DFT-r2SCAN predicts that Ca3Si2As4 in P21/c has a strongest infrared line of 187 cm-1, a strongest infrared line's intensity of 545 km/mol, a total infrared intensity of 3217 km/mol and a highest polar longitudinal frequency of 492 cm-1.
r2SCAN+rVV10 and r2SCAN predicts that M-SbOF has a strongest infrared line of 428 cm-1, a strongest infrared line's intensity of 315 km/mol, a total infrared intensity of 1944 km/mol and a highest polar longitudinal frequency of 697 cm-1.